product complex of the gas-phase protolysis NbCp(CO)4 + CH3OH → Nb(CH3O)(CO)4 + CpH, calculated as a singlet by ωB97X-D3(BJ) => d(H–C) for the bond formed by the reaction 1.10 Å, Mayer bond index of the H-C bond that the reaction creates 0.95
transition state of the gas-phase reaction Ru(cyclo[CHCHCHCHN])(EtCp) + Si(NH2)4 → Ru(cyclo[CHCHCHCHN])(NHSi(NH2)3) + EtCpH, singlet path; second reactant: a molecular model of an amino group; surface modeled: silicon nitride; EtCpH: 1-ethylcyclopentadiene by ωB97X-D3(BJ) (remark: another of the model's groups binds in the highest saddle, which may lie too low) => bond-forming H···C distance 1.32 Å, Mayer bond order of the incipient H···C bond 0.58
transition state of the gas-phase protolysis PtH(CH3)(cod) + H2 → PtH2(cod) + CH4, singlet path, step 2 of 2; cod: 1,5-cyclooctadiene by ωB97X-D3(BJ) => d(H–C) for the bond formed by the reaction 1.53 Å, Mayer bond index of the H-C bond that the reaction creates 0.38
product complex of the gas-phase silylation ScCp2Cl + SiH4 → Sc(SiH3)CpCl + CpH, calculated as a singlet by ωB97X-D3(BJ) => d(H–C) for the bond formed by the reaction 1.10 Å, Mayer bond index of the H-C bond that the reaction creates 0.89
reactant complex of the gas-phase protolysis Ni(EtCp)2 + N2H4 → Ni(NH2NH)(EtCp) + EtCpH, triplet; EtCpH: 1-ethylcyclopentadiene by ωB97X-D3(BJ) => d(H–C) for the bond formed by the reaction 2.68 Å, Mayer bond index of the H-C bond that the reaction creates 0.00
transition state for the gas-phase protolysis reaction SiCl(CH3)3 + HBr → SiBrCl(CH3)2 + CH4, on the singlet surface by ωB97X-D3(BJ) => bond-forming H···C distance 1.23 Å, Mayer bond order of the incipient H···C bond 0.52